Calculated properties

MnSeO3 (P21/c) was studied in r2SCAN+U, where its gap slope with pressure equals -26.0 meV/GPa, its calculated gap slope with log volume equals 0.79 eV, its calculated least direct gap slope with log volume equals 1.94 eV, its log moment slope with log volume equals 0.03 and its hydrostatic bulk modulus equals 30.4 GPa.